First-principles data

crystal & symmetry & theory & lattice parameter along the a axis [angstrom] & cell length c [angstrom] & ρ$_{calc}$ [g/cm^3] & avg. NN distance r$_{NN}$ [angstrom] \\
\hline
hexagonal Pd$_3$Ti$_3$GeSi$_2$ & #189 & DFT (r2SCAN) & 6.444 & 3.773 & 7.241 & 2.514 \\